Calculated properties

Ge2PBr, sheet by DFT (PBEsol) => E_vac − E_CBM 4.26 eV
CdGeCl6, ultrathin sheet by PBE+D3 => E_vac − E_CBM 5.20 eV
InSe, ultrathin sheet by hybrid DFT (HSE06) => E_vac − E_CBM 4.21 eV
BiSbTe3, ultrathin sheet, -0.75% in-plane uniaxial strain perpendicular to the shortest lattice vector by HSE06@PBE => E_vac − E_CBM 4.02 eV